r²SCAN + T-matrix and Boltzmann transport run on 4H-silicon carbide, Ga_Si, polytype 4H, site Si_h, q = -1, N_def = 1E20 cm^-3, carrier scattering excluded (remark: this method missed its lab check on dopants that give free carriers; the defect's scattering is probably a little low) finished: average phonon-defect relaxation rate 1/τ at 2 THz, force-constant change only = 0.0095 ns⁻¹, average phonon-defect relaxation rate 1/τ at 3 THz, force-constant change only = 0.050 ns⁻¹, average phonon-defect relaxation rate 1/τ at 4 THz, force-constant change only = 0.19 ns⁻¹, average phonon-defect relaxation rate 1/τ at 6 THz, force-constant change only = 2.1 ns⁻¹, average phonon-defect relaxation rate 1/τ at 8 THz, force-constant change only = 24 ns⁻¹, average phonon-defect relaxation rate 1/τ at 12 THz, force-constant change only = 31 ns⁻¹
HSE06 (partly with r²SCAN force constants) + T-matrix and Boltzmann transport run on β-Ga2O3 [C2/m], Cr on Ga's site, octahedral Ga site, neutral, 3 unpaired electrons, 1e20 defects/cm³ (remark: the same calculation in r2SCAN missed its lab check; leaves out scattering by the defect's spin or reorientation; the longest shear waves are probably too slow) finished: average phonon-defect relaxation rate 1/τ at 1 THz, force-constant change only = 0.039 ns⁻¹
r²SCAN + T-matrix and Boltzmann transport run on diamond (carbon), Zn_C, defect density 1e20 cm-3, +1 charge state, 3 unpaired spins, electron-phonon scattering not included (remark: this method missed its lab check on dopants that give free carriers; leaves out scattering by the defect's spin or reorientation) finished: average phonon-defect relaxation rate 1/τ at 4 THz, force-constant change only = 0.26 ns⁻¹, average phonon-defect relaxation rate 1/τ at 6 THz, force-constant change only = 1.4 ns⁻¹, average phonon-defect relaxation rate 1/τ at 8 THz, force-constant change only = 5.3 ns⁻¹, average phonon-defect relaxation rate 1/τ at 12 THz, force-constant change only = 110 ns⁻¹, average phonon-defect relaxation rate 1/τ at 16 THz, force-constant change only = 140 ns⁻¹, average phonon-defect relaxation rate 1/τ at 24 THz, force-constant change only = 93 ns⁻¹
PBEsol (partly with r²SCAN force constants) + T-matrix and Boltzmann transport run on 2H-aluminum nitride, Si_N, charge -1, defect conc. 1E20 cm-3, w/o free-carrier scattering (remark: the same calculation in r2SCAN missed its lab check on dopants that give free carriers; the defect's scattering is probably a little low; the change in the bonds probably reaches beyond the atoms calculated) finished: average phonon-defect relaxation rate 1/τ at 2 THz, force-constant change only = 1.4 ns⁻¹, average phonon-defect relaxation rate 1/τ at 3 THz, force-constant change only = 10 ns⁻¹, average phonon-defect relaxation rate 1/τ at 4 THz, force-constant change only = 61 ns⁻¹, average phonon-defect relaxation rate 1/τ at 6 THz, force-constant change only = 170 ns⁻¹, average phonon-defect relaxation rate 1/τ at 8 THz, force-constant change only = 150 ns⁻¹, average phonon-defect relaxation rate 1/τ at 12 THz, force-constant change only = 110 ns⁻¹
PBEsol (partly with r²SCAN force constants) + T-matrix and Boltzmann transport run on cubic indium phosphide [#216], La_In, neutral, defect concentration 1 × 10²⁰ cm⁻³ (remark: the same calculation in r2SCAN missed its lab check; from a small supercell, whose images affect the defect strongly) finished: average phonon-defect relaxation rate 1/τ at 0.5 THz, force-constant change only = 0.55 ns⁻¹, average phonon-defect relaxation rate 1/τ at 1 THz, force-constant change only = 67 ns⁻¹, average phonon-defect relaxation rate 1/τ at 1.5 THz, force-constant change only = 88 ns⁻¹, average phonon-defect relaxation rate 1/τ at 2 THz, force-constant change only = 48 ns⁻¹, average phonon-defect relaxation rate 1/τ at 3 THz, force-constant change only = 2.3 ns⁻¹
r²SCAN + T-matrix and Boltzmann transport run on ZnInGaO4 (indium gallium zinc oxide) [#160], Y_Ga, ordered host, 1×10²⁰ defects per cm³ in charge state 0 (remark: this method missed its lab check; the real, disordered material conducts heat much less well) finished: average phonon-defect relaxation rate 1/τ at 0.5 THz, force-constant change only = 0.0042 ns⁻¹, average phonon-defect relaxation rate 1/τ at 1 THz, force-constant change only = 0.074 ns⁻¹, average phonon-defect relaxation rate 1/τ at 1.5 THz, force-constant change only = 0.48 ns⁻¹, average phonon-defect relaxation rate 1/τ at 2 THz, force-constant change only = 3.4 ns⁻¹, average phonon-defect relaxation rate 1/τ at 3 THz, force-constant change only = 35 ns⁻¹, average phonon-defect relaxation rate 1/τ at 4 THz, force-constant change only = 36 ns⁻¹
r²SCAN + T-matrix and Boltzmann transport run on sapphire (alumina), Si_O, defect charge +4, off-center Si resembling an interstitial next to a vacancy, scattering by free carriers excluded, 1e20 defects per cm³ (remark: this method missed its lab check on dopants that give free carriers; the defect's scattering is probably a little low) finished: average phonon-defect relaxation rate 1/τ at 2 THz, force-constant change only = 3.4 ns⁻¹, average phonon-defect relaxation rate 1/τ at 3 THz, force-constant change only = 19 ns⁻¹, average phonon-defect relaxation rate 1/τ at 4 THz, force-constant change only = 120 ns⁻¹, average phonon-defect relaxation rate 1/τ at 6 THz, force-constant change only = 340 ns⁻¹, average phonon-defect relaxation rate 1/τ at 8 THz, force-constant change only = 300 ns⁻¹, average phonon-defect relaxation rate 1/τ at 12 THz, force-constant change only = 290 ns⁻¹